Computed values

In$_{2}$Ge$_{2}$Ga$_{2}$Te$_{3}$Se$_{3}$ (space group Amm2, no. 38) by LDA (remark: doubtful: it includes the strain energy of another functional's geometry) -> energy of mixing ΔE$_{mix}$ (reference states: InGeGaTe$_{3}$ and InGeGaSe$_{3}$, both in space group I4mm) 17.11 meV per atom